Computed values

Compound; Space group; System; experimental value; Functional; Total magnetic moment per atom [μ_B/atom]
ThCr2Si2-type Co₂LaP₂; -; -; saturation moment per atom = 0.156 μB (tetragonal, magnetic measurement); PBEsol; 0.17
1T-VSe2; P-3m1; -; -; r2SCAN+D3(BJ); 0.35
Co2Pt2Ni3; R3m; (11-20) surface, 6.5 Å film; -; PBEsol; 0.94
lanthanum cobalt nickel oxide La₂CoNiO₆; R-3; -; -; HSE06; 0.30